Computed values

Si, Rh_i, charge 0, spin 1/2, about C2v symmetry, nucleus: Si with 4 Si at 2.34 to 2.39 Å and 1 Rh at 2.50 Å, 2.5 Å from the atom with the most spin, mean of 2 alike; DD-PBE0 on HSE06 geometries (remark: sensitive to the k-mesh; the isotropic part lacks core polarization); isotropic ²⁹Si hyperfine coupling a: -7.19 MHz; axial ²⁹Si hyperfine coupling b (A∥ = a + 2b): -7.80 MHz